Calculated properties

PtSiTa4 (space group P4/mcc); r2SCAN meta-GGA; unscreened plasma energy of free electrons 2.72 eV; least unscreened plasma energy over polarisations 2.48 eV; lowest plasmon 18.43 eV; sunlight absorbed by an opaque piece 43 %; daylight through a 10 nm film 17 %; width of hyperbolic range 0.00 eV